At the HSE06 ΔSCF on r²SCAN+rVV10 geometries level, a C atom (in C2H4Al; bonded to 2 H, C and Al; one of 2 alike) of the adsorbed product of the step O-AlEt2* → O-Al(CH2CH2)* + C2H6 (earlier: AlEt3 monomer binds at O-H and loses Et as C2H6) on α-cristobalite SiO2(101) with 4.9 single silanols per nm² (coverage 0.61 per nm²) (remark: its lab check passed, but had no case like this; the product may have lower forms) shows a C 1s binding energy (referenced to the vacuum level of the adsorbate-free surface, calibrated to one measured line) of 288.45 eV.